Calculated properties

With PBE0-D3(BJ)//ωB97X-D3(BJ), we obtain for gaseous V(NCO)4 (name: tetrakis(isocyanato)vanadium) (remark: not checked against measurements) a VIE of 8.84 eV, an adiabatic IE of 8.46 eV, a VEA of 3.51 eV, an electron affinity E(optimized neutral) − E(optimized anion) of 4.03 eV and an anion vertical detachment energy of 4.70 eV.
Calculations on gaseous AsCl2(OiPr) (name: dichloro(isopropoxy)arsine) with ωB97M-V//ωB97X-D3(BJ) (remark: not checked against measurements) yield a VIE of 10.52 eV, an electron affinity E(optimized neutral) − E(optimized anion) of 1.34 eV and an anion vertical detachment energy of 3.49 eV.
With CCSD(T)//ωB97X-D3(BJ), we obtain for gaseous Cr(acac) (name: (acetylacetonato)chromium) (remark: not checked against measurements) a VIE of 6.07 eV, an adiabatic IE of 5.46 eV, a VEA of 0.37 eV, an electron affinity E(optimized neutral) − E(optimized anion) of 0.56 eV and an anion vertical detachment energy of 0.82 eV.
With CCSD(T)//ωB97X-D3(BJ), we obtain for gaseous SnH3(NEt2) (name: (diethylamido)trihydridotin) (remark: not checked against measurements) a VIE of 7.94 eV and an adiabatic IE of 7.38 eV.